- V_P close to the coherent In$_{0.5}$Ga$_{0.5}$P/GaAs(001) heterointerface, In$_{0.5}$Ga$_{0.5}$P strained to GaAs, d$_{int}$ = 0.7 Å in In$_{0.5}$Ga$_{0.5}$P (interface #1), 1NN shell: 3 Ga, 1 In: HISS (remark: one site in one model; one charge is only metastable; the same calculation in HSE06 missed its lab check) (+3/+1) charge transition level above the VBM of GaAs -0.09 eV, (+2/+1) charge transition level above the VBM of GaAs -0.24 eV
- Ga vacancy (V_Ga) near the Al$_2$O$_3$/Ga-terminated GaAs(001) interface, GaAs side of interface 1 (upper cation-terminated (001) face, against Al$_2$O$_3$), 6.1 Å deep, coordinated by 4 As: r²SCAN (remark: one site in one model; the defect moves or rebonds away from this site; not converged with the cell's size; the same calculation in HSE06 missed its lab check) (+1/-2) charge transition level above the VBM of GaAs 0.21 eV
- an As dangling bond (backed by three Ga) with added OH near the interface of HfO2 on GaAs(110), 1.1 Å into the GaAs from interface 2, the lower (110) face of GaAs against HfO2: HSE06 (remark: one site in one model; one charge is only metastable; a lower structure may be missing; the passivant also bonds to other atoms; the passivant doesn't stay bonded at the defect; the defect moves or rebonds away from this site; its depth differs with its charge; this method missed its lab check) (0/-1) charge transition level above the VBM of GaAs -0.32 eV